DFT results

[r²SCAN] ordered Hf0.25Zr0.25Ti0.5O2 (#3), +0.5% uniaxial strain along [010]: electron effective mass m* = 2.30 m_e
[rSCAN] InGa3Al3P7 (#8) (remark: doubtful): electron effective mass m* = 0.37 m_e
[GGA-PBE] ScYAl2O6 (P-3m1), at 10 GPa: electron effective mass m* = 0.44 m_e
[vdW-DF-C09] BrF3 (Cmc21), +0.5% biaxial strain in the (001) plane (remark: doubtful: it relaxed to a cell whose proportions differ from the given one's by over 8%): electron effective mass m* = 1.46 m_e
[GGA-PBEsol] 1:2 ordered perovskite Ba3MgNb2O9, -3.6% uniaxial strain along [0001]: electron effective mass m* = 0.67 m_e
[GGA-PBE] ordered In1.5Al0.5O3 (#146), -2.4% biaxial strain in the (10-10) plane: electron effective mass m* = 0.20 m_e
[GGA-PBE] ordered Cs0.5Li0.5PbCl3 (#123): electron effective mass m* = 0.31 m_e
[GGA-PBE] HfO2 (#136), on the lattice of TiO2: electron effective mass m* = 0.61 m_e
[GGA-PBE] PbHfO2S (#123): electron effective mass m* = 0.19 m_e
[r2SCAN+rVV10] ordered WSe1.25Te0.75 (#156), -1.5% uniaxial strain along [1-100], other dimensions held (remark: doubtful): electron effective mass m* = 0.42 m_e
[GGA-PBE] ZnCd2WN4 (Pc): electron effective mass m* = 0.76 m_e
[GGA-PBE] 10H-ZnS, -0.8% biaxial strain in the (0001) plane: electron effective mass m* = 0.17 m_e [experiment: unstrained ZnS (phase not stated): electron mass 0.28 m_e (at Γ)]